DFT results

* Al3Nb [I4/mmm], Ge impurity, chemical potentials bounded by the elemental phases or spontaneous vacancy formation, competing compounds not considered: PBEsol on r²SCAN geometries (remark: the same calculation in r2SCAN missed its lab check) equilibrium activation energy of diffusion by Al vacancies, from its most stable site (Nb-rich) 2.41 eV, equilibrium activation energy of diffusion by Al vacancies, from its most stable site (Al-rich) 2.98 eV